| compound | symmetry | theory | result |
|---|---|---|---|
| Cu₃Al | P4/mmm, no. 123 | r2SCAN | L* 74; CIE 1976 a* coordinate 31; color parameter b* -3; CIELAB chroma C* 31 |
| Cs3Cr2I9 | R-3c | HSE06 | calculated energy gap 1.88 eV |
| C12H9MnO3S | P21/m | r2SCAN with spin–orbit coupling | electronic band gap at the r2SCAN+SOC level 1.94 eV |
| LaCu₄Au₈ | I4/mmm, no. 139 | r2SCAN | magnitude of e²qQ/h at the Cu site 15.7 MHz; highest ν_NQR(Cu) 8.26 MHz |